Simulation summary

Crystal & Symmetry & Functional & ρλ along the worst axis [×10⁻¹⁶ Ω m²] \\
\hline
Mg$_2$Rh$_3$Ge & Cmmm, #65 & DFT (r2SCAN) & 22.5 \\